Formula, Space group, System, Functional, Result
Mg3Sb2P4, P-43m, +3.6% biaxial strain in the (001) plane, r²SCAN, density of states within about 0.2 eV of the Fermi energy 0.189 states/eV per atom; mean in-plane stress (negative in compression) 2.324 GPa
tetragonal HfNbC₂, No. 123, -, r²SCAN, density of states within about 0.2 eV of the Fermi energy 0.282 states/eV per atom; Fermi velocity averaged over the Fermi surface 7.451 10⁵ m/s; Hill shear modulus 212.4 GPa; E_Hill 507.9 GPa; elastic tensor component C11 546.5 GPa; elastic tensor component C12 163.9 GPa
hexagonal RhCo, No. 187, "+3% biaxial strain in the (0001) plane, other dimensions held", DFT-LDA, density of states within about 0.2 eV of the Fermi energy 1.110 states/eV per atom; Fermi velocity averaged over the Fermi surface 3.487 10⁵ m/s; spin polarization around the Fermi energy -18.57 %; maximum local spin moment 1.917 Bohr magnetons
orthorhombic Fe₆CoNi, No. 38, -, PW91, density of states within about 0.2 eV of the Fermi energy 0.915 states/eV per atom; spin polarization around the Fermi energy -42.08 %; maximum local spin moment 2.635 Bohr magnetons
K2WCl6, Fm-3m, -, GGA-PBEsol, density of states within about 0.2 eV of the Fermi energy 1.041 states/eV per atom
rhombohedral ordered Hf₀.₅Zr₀.₅C, No. 166, -3.6% biaxial strain in the (0001) plane, GGA-PBE, density of states within about 0.2 eV of the Fermi energy 0.140 states/eV per atom
CsCl-type cobalt monosilicide, -, -, GGA-PBE, density of states within about 0.2 eV of the Fermi energy 0.823 states/eV per atom; Fermi velocity averaged over the Fermi surface 2.517 10⁵ m/s; spin polarization around the Fermi energy -57.34 %; maximum local spin moment 0.604 Bohr magnetons
rhombohedral TiNbCN, No. 160, +2.25% shear strain between [1-100] and [0001], GGA-PBE, density of states within about 0.2 eV of the Fermi energy 0.355 states/eV per atom; energy difference ΔE with respect to the unstrained lattice 3.232 meV/atom; shear stress 4.362 GPa
tetragonal CoAgCu₂, No. 123, at 7.5 GPa, GGA-PBEsol, density of states within about 0.2 eV of the Fermi energy 0.813 states/eV per atom; spin polarization around the Fermi energy -67.26 %; maximum local spin moment 1.572 Bohr magnetons
tetragonal Hf₂WC₃, No. 139, -, WC, density of states within about 0.2 eV of the Fermi energy 0.348 states/eV per atom
rhombohedral SiGe₂C, No. 160, -, r²SCAN, density of states within about 0.2 eV of the Fermi energy 0.252 states/eV per atom; Fermi velocity averaged over the Fermi surface 8.764 10⁵ m/s
orthorhombic VGeSi, No. 22, -, r2SCAN+rVV10, density of states within about 0.2 eV of the Fermi energy 0.516 states/eV per atom